## InGa₃N₄ (No. 8), (101̄) surface plane
band alignment in G0W0 (on r²SCAN's bands) results
remark: from the mean of two faces 1.0 eV apart
ionisation energy by G0W0: 6.57 eV
electron affinity by G0W0: 4.22 eV
margin for making hydrogen at pH 7 by G0W0: -0.19 eV
margin for making oxygen at pH 7 by G0W0: 1.31 eV
limiting margin for splitting neutral water by G0W0 at the most stable face: -0.19 eV

## ZrMo2O8 (P-31c), (0001) surface
band alignment in G0W0 (on r²SCAN's bands) results
ionisation energy by G0W0: 10.15 eV
electron affinity by G0W0 at the most stable face: 4.96 eV

## scheelite-type SrMoO4 (I41/a), (001) surface
band alignment in G0W0 (on r²SCAN's bands) results
ionisation energy by G0W0: 8.65 eV
electron affinity by G0W0: 2.45 eV
margin for making hydrogen at pH 7 by G0W0: 1.58 eV
margin for making oxygen at pH 7 by G0W0: 3.39 eV
limiting margin for splitting neutral water by G0W0 at the most stable face: 1.58 eV

## ZnGa₂SiAs₄ (No. 121), (110) surface plane
band alignment in G0W0 (on r²SCAN's bands) results
ionisation energy by G0W0: 5.86 eV
electron affinity by G0W0: 3.97 eV

## Ga2SnTe (I-42d), (110) surface
band alignment in G0W0 (on r²SCAN's bands) results
ionisation energy by G0W0: 5.09 eV
electron affinity by G0W0: 4.44 eV
margin for making hydrogen at pH 7 by G0W0: -0.42 eV
margin for making oxygen at pH 7 by G0W0: -0.16 eV
limiting margin for splitting neutral water by G0W0 at the most stable face: -0.42 eV

## alarsite (AlAsO₄), (011̄2) surface plane
band alignment in G0W0 (on r²SCAN's bands) results
ionisation energy by G0W0: 10.61 eV
electron affinity by G0W0 at the most stable face: 2.60 eV

## KDyTe₂ (No. 166), (101̄4) surface plane
G₀W₀@r²SCAN, with the vacuum from r²SCAN results
remark: 4f levels left out
ionisation energy by G0W0: 5.63 eV
electron affinity by G0W0: 2.91 eV

## SrCaPb (No. 62), (100) surface plane
band alignment in G0W0 (on r²SCAN's bands) results
remark: about 0.8 eV more on a face of like energy
ionisation energy by G0W0: 2.73 eV
electron affinity by G0W0: 2.00 eV
barrier for holes from silicon by G0W0 at the most stable face: -3.21 eV
limiting barrier from silicon by G0W0: -3.21 eV

## MgTeO4 (P21/c), (011) surface
band alignment in G0W0 (on r²SCAN's bands) results
ionisation energy by G0W0: 9.75 eV
electron affinity by G0W0: 5.56 eV

## Al₄CON₂ (No. 121), (110) surface plane
band alignment in G0W0 (on r²SCAN's bands) results
remark: from the mean of two faces 0.6 eV apart
ionisation energy by G0W0: 6.77 eV
electron affinity by G0W0 at the most stable face: 3.08 eV

## CaSn₄Te₅ (No. 139), (110) surface plane
band alignment in G0W0 (on r²SCAN's bands) results
remark: about 0.8 eV more on a face of like energy
ionisation energy by G0W0: 4.51 eV
electron affinity by G0W0: 3.88 eV
barrier for holes from InP by G0W0 at the most stable face: -1.48 eV
limiting barrier from InP by G0W0: -1.48 eV

## CoNbO₄ (No. 12), (010) surface plane, atoms: as cut
band alignment in G0W0 (on r²SCAN's bands) results
ionisation energy by G0W0: 5.44 eV
electron affinity by G0W0: 3.61 eV

## powellite (CaMoO₄), (001) surface plane
band alignment in G0W0 (on r²SCAN's bands) results
ionisation energy by G0W0: 8.86 eV
electron affinity by G0W0 at the most stable face: 3.18 eV

## C6Te2F12 (P21/c), (011) surface
band alignment in G0W0 (on r²SCAN's bands) results
remark: about 0.4 eV less on a face of like energy
ionisation energy by G0W0: 8.14 eV
electron affinity by G0W0 at the most stable face: 3.31 eV

## sillenite-type Bi₁₂TiO₂₀, (110) surface plane
band alignment in G0W0 (on r²SCAN's bands) results
remark: about 0.3 eV less on a face of like energy
ionisation energy by G0W0: 6.43 eV
electron affinity by G0W0 at the most stable face: 2.76 eV

## LiAcS2 (P21/c), (110) surface
band alignment in G0W0 (on r²SCAN's bands) results
remark: about 0.4 eV more on a face of like energy
ionisation energy by G0W0: 5.81 eV
electron affinity by G0W0 at the most stable face: 2.16 eV

## Bi₄Te₃Se₃ (No. 8), (100) surface plane
band alignment in G0W0 (on r²SCAN's bands) results
remark: from the mean of two unlike faces
ionisation energy by G0W0: 5.64 eV
electron affinity by G0W0 at the most stable face: 5.07 eV

## M'-YTaO₄ (No. 13), (010) surface plane
band alignment in G0W0 (on r²SCAN's bands) results
ionisation energy by G0W0: 9.07 eV
electron affinity by G0W0 at the most stable face: 2.79 eV

## CaPb₂O₂Br₂ (No. 12), (010) surface plane, atoms: as cut
band alignment in G0W0 (on r²SCAN's bands) results
ionisation energy by G0W0: 8.18 eV
electron affinity by G0W0: 4.28 eV

## PbAuO₂ (No. 2), (100) surface plane
band alignment in G0W0 (on r²SCAN's bands) results
remark: about 0.4 eV more on a face of like energy
ionisation energy by G0W0: 5.48 eV
electron affinity by G0W0: 4.22 eV
barrier for holes from silicon by G0W0 at the most stable face: -0.45 eV
limiting barrier from silicon by G0W0: -0.45 eV

## calcium ferrite-type CaAl₂O₄, (001) surface plane
band alignment in G0W0 (on r²SCAN's bands) results
remark: about 2.4 eV less on a face of like energy
ionisation energy by G0W0: 8.67 eV
electron affinity by G0W0 at the most stable face: 0.28 eV

## MgCN₂ (No. 166), (011̄2) surface plane
band alignment in G0W0 (on r²SCAN's bands) results
ionisation energy by G0W0: 7.19 eV
electron affinity by G0W0 at the most stable face: 0.46 eV

## ZnBe₂Se₃ (No. 43), (010) surface plane
band alignment in G0W0 (on r²SCAN's bands) results
ionisation energy by G0W0: 7.11 eV
electron affinity by G0W0 at the most stable face: 2.96 eV

## 4H-SnS₂ (No. 186), (0001) surface plane
band alignment in G0W0 (on r²SCAN's bands) results
ionisation energy by G0W0: 7.60 eV
electron affinity by G0W0 at the most stable face: 5.45 eV
experiment: SnS2 (P-3m1): ionisation energy = 6.44 eV (single crystal, 300 K, slight surface contamination, possible band bending, XPS), electron affinity = 4.2 eV